Simulation summary

r2SCAN with HSE06 band edges gives Zr substituting for Ho in CsHoK2O8P2 [No. 164] (remark: 4f levels left out) a (0/−) charge transition level below the CBM of 0.59 eV. r2SCAN+rVV10 gives Ag2BaGeSeTe3 [No. 1] an rms displacement of Ag along the a axis at 298 K of 0.237 Å, an Ag rms displacement from equilibrium along b, ⟨u_b²⟩^(1/2), at 298 K of 0.227 Å, a √⟨u_c²⟩ of Ag at 298 K of 0.326 Å, an rms displacement of Ba along the a axis at 298 K of 0.147 Å, a Ba rms displacement from equilibrium along b, ⟨u_b²⟩^(1/2), at 298 K of 0.132 Å and a √⟨u_c²⟩ of Ba at 298 K of 0.129 Å.